Crystal  Space group  Method  Remark  Formation energy per atom [eV/atom]
B4N2PSb  Cm, #8  PET-OMat-S (machine-learned potential)  -  0.04
Ce4CuPt3In2  Amm2, #38  HSE06  -  -0.94
MgZn2Se3  I-4m2, #119  SevenNet-l3i5 (machine-learned potential)  -  -0.89
Sc2AgCu2  I4/mmm, #139  MACE-MPA-0 (machine-learned potential)  -  -0.25
Ti4CN  I-4m2, #119  MACE-MPA-0 (machine-learned potential)  -  -0.99
YScN2  R-3m, #166  TPSS  -  -1.88
Sc5GaTe4  I4/m, #87  r2SCAN+rVV10  doubtful: it includes the strain energy of another functional's geometry  -1.22
Cd3Dy  Fm-3m, #225  MACE-MPA-0 (machine-learned potential)  not the ground state  -0.27